DFT results

- ordered PbZr0.5Ti0.5O3 in R3m, As_i: DD-RSH-CAM nearest-neighbour distance d_NN of As (neighbour: O), charge +5 1.77 Å, nearest-neighbour distance d_NN of As (neighbour: O), charge +3 1.75 Å, nearest-neighbour distance d_NN of As (neighbour: O), charge +2 1.79 Å
- α-quartz germanium oxide in P3121, As_Ge: DFT-HSE06 nearest-neighbour distance d_NN of As (neighbour: O), charge +1 1.67 Å, off-centre displacement of the As atom at charge +1 0.05 Å, nearest-neighbour distance d_NN of As (neighbour: O), charge -1 1.77 Å, off-centre displacement of the As atom at charge -1 0.26 Å
- rutile stannic oxide, As_i: DD-RSH-CAM nearest-neighbour distance d_NN of As (neighbour: O), charge +5 1.76 Å, nearest-neighbour distance d_NN of As (neighbour: O), charge +3 1.72 Å
- tetragonal perovskite lead titanium oxide, As_O, Wyckoff 1b site, 1-fold coordinated by Ti, mean neighbour distance 1.76 Å: DD-RSH-CAM nearest-neighbour distance d_NN of As (neighbour: O), charge +5 1.73 Å, off-centre displacement of the As atom at charge +5 1.89 Å, nearest-neighbour distance d_NN of As (neighbour: O), charge +3 1.80 Å, off-centre displacement of the As atom at charge +3 1.20 Å, nearest-neighbour distance d_NN of As (neighbour: Ti), charge -1 2.35 Å, off-centre displacement of the As atom at charge -1 0.09 Å
- alpha-tellurium(IV) oxide, As_Te: DFT-r2SCAN nearest-neighbour distance d_NN of As (neighbour: O), charge +1 1.68 Å, off-centre displacement of the As atom at charge +1 0.50 Å